Task: estimate the r2SCAN + defect scattering theory result for O$_\text{i}$-V$_\text{Al}$ in Al$_2$Sc in No. 227 (remark: not checked against measurements).
Answer: specific residual resistivity (dilute limit) 35.0 μΩ cm per at.%

Task: estimate the RPBE + defect scattering theory result for interstitial N next to a vacancy of Al in Zr4Al3 in P6/mmm (remark: not checked against measurements).
Answer: direction-averaged residual resistivity per atomic percent in the dilute limit 44.4 μΩ cm per at.%

Q: What does LAK + defect scattering theory give for O$_\text{i}$-V$_\text{Al}$ in Al$_3$Ni in No. 62 (aluminum vacancy on the 4c site) (remark: not checked against measurements)?
A: The direction-averaged residual resistivity per atomic percent in the dilute limit is 48.2 μΩ cm per at.%.